Calculated properties

Within ωB97M-V//ωB97X-D3(BJ), gaseous SiF3(iPr-amd) (name: (N,N'-diisopropylacetamidinato)trifluorosilane) (remark: not checked against measurements; the ion is at best metastable) is found to have a vertical detachment energy (VDE) of the anion of 1.33 eV.